{"compound": "Ti3CuSr4O12", "space_group": "Im-3m, no. 229", "method": "r2SCAN meta-GGA", "strontium electric field gradient (V_zz) [×10²¹ V/m²]": -0.77, "EFG asymmetry parameter η at the Sr site": 0.00, "modulus of the strontium nuclear quadrupole coupling e²Qq/h [MHz]": 5.70, "frequency of the uppermost Sr NQR line [MHz]": 0.950, "copper electric field gradient (V_zz) [×10²¹ V/m²]": 0.00, "titanium electric field gradient (V_zz) [×10²¹ V/m²]": 2.46}
{"compound": "Cu2La2O5", "space_group": "Pbam, no. 55", "method": "r2SCAN meta-GGA", "lanthanum electric field gradient (V_zz) [×10²¹ V/m²]": 13.2, "EFG asymmetry parameter η at the La site": 0.28, "modulus of the lanthanum nuclear quadrupole coupling e²Qq/h [MHz]": 66.0, "frequency of the uppermost La NQR line [MHz]": 14.0, "copper electric field gradient (V_zz) [×10²¹ V/m²]": -5.87, "EFG asymmetry parameter η at the Cu site": 0.18}
{"compound": "TiV2C", "space_group": "Cmcm", "method": "r2SCAN meta-GGA", "titanium electric field gradient (V_zz) [×10²¹ V/m²]": -2.65, "EFG asymmetry parameter η at the Ti site": 0.97, "modulus of the titanium nuclear quadrupole coupling e²Qq/h [MHz]": 15.8, "frequency of the uppermost Ti NQR line [MHz]": 3.05, "vanadium electric field gradient (V_zz) [×10²¹ V/m²]": 2.09, "EFG asymmetry parameter η at the V site": 0.50}
{"compound": "BiFeO4", "space_group": "I41md", "method": "r2SCAN+U", "bismuth electric field gradient (V_zz) [×10²¹ V/m²]": -13.1, "EFG asymmetry parameter η at the Bi site": 0.10, "modulus of the bismuth nuclear quadrupole coupling e²Qq/h [MHz]": 134, "frequency of the uppermost Bi NQR line [MHz]": 22.3, "iron electric field gradient (V_zz) [×10²¹ V/m²]": 2.48, "EFG asymmetry parameter η at the Fe site": 0.57}
{"compound": "AuLa4AsTe2", "space_group": "P2/m, no. 10", "method": "r2SCAN+rVV10", "arsenic electric field gradient (V_zz) [×10²¹ V/m²]": 1.45, "EFG asymmetry parameter η at the As site": 0.40, "modulus of the arsenic nuclear quadrupole coupling e²Qq/h [MHz]": 10.9, "frequency of the uppermost As NQR line [MHz]": 5.61}
{"compound": "Zr4GaN2S", "space_group": "P-6m2, no. 187", "method": "r2SCAN meta-GGA", "gallium electric field gradient (V_zz) [×10²¹ V/m²]": -16.0, "EFG asymmetry parameter η at the Ga site": 0.00, "modulus of the gallium nuclear quadrupole coupling e²Qq/h [MHz]": 66.1, "frequency of the uppermost Ga NQR line [MHz]": 33.1, "nitrogen electric field gradient (V_zz) [×10²¹ V/m²]": 0.07, "EFG asymmetry parameter η at the N site": 0.00}
{"compound": "Ta2SiC", "space_group": "P63/mmc, no. 194", "method": "r2SCAN meta-GGA", "tantalum electric field gradient (V_zz) [×10²¹ V/m²]": 0.21, "EFG asymmetry parameter η at the Ta site": 0.00, "modulus of the tantalum nuclear quadrupole coupling e²Qq/h [MHz]": 16.2, "frequency of the uppermost Ta NQR line [MHz]": 3.47, "silicon electric field gradient (V_zz) [×10²¹ V/m²]": -4.41, "EFG asymmetry parameter η at the Si site": 0.00}
{"compound": "ZnPd3Zr2", "space_group": "P4mm, no. 99", "method": "r2SCAN meta-GGA", "zinc electric field gradient (V_zz) [×10²¹ V/m²]": -1.36, "EFG asymmetry parameter η at the Zn site": 0.00, "modulus of the zinc nuclear quadrupole coupling e²Qq/h [MHz]": 4.02, "frequency of the uppermost Zn NQR line [MHz]": 1.21}
{"compound": "Ra3Si2B6O16", "space_group": "P-1, no. 2", "method": "r2SCAN meta-GGA", "silicon electric field gradient (V_zz) [×10²¹ V/m²]": -1.31, "EFG asymmetry parameter η at the Si site": 0.79}
{"compound": "Cu2Pd3Co", "space_group": "P4/mmm, no. 123", "method": "r2SCAN meta-GGA", "cobalt electric field gradient (V_zz) [×10²¹ V/m²]": -5.40, "EFG asymmetry parameter η at the Co site": 0.00, "modulus of the cobalt nuclear quadrupole coupling e²Qq/h [MHz]": 54.8, "frequency of the uppermost Co NQR line [MHz]": 11.8, "copper electric field gradient (V_zz) [×10²¹ V/m²]": -0.90, "EFG asymmetry parameter η at the Cu site": 0.00}
{"compound": "Al9Ni2", "space_group": "P21/c, no. 14", "method": "r2SCAN meta-GGA", "nickel electric field gradient (V_zz) [×10²¹ V/m²]": -1.07, "EFG asymmetry parameter η at the Ni site": 0.42, "modulus of the nickel nuclear quadrupole coupling e²Qq/h [MHz]": 4.20, "frequency of the uppermost Ni NQR line [MHz]": 2.16}
{"compound": "Ca2Pd3SnGe4", "space_group": "P-4m2", "method": "r2SCAN meta-GGA", "calcium electric field gradient (V_zz) [×10²¹ V/m²]": 1.83, "EFG asymmetry parameter η at the Ca site": 0.15, "modulus of the calcium nuclear quadrupole coupling e²Qq/h [MHz]": 1.81, "frequency of the uppermost Ca NQR line [MHz]": 0.386, "tin electric field gradient (V_zz) [×10²¹ V/m²]": -6.61, "EFG asymmetry parameter η at the Sn site": 0.00}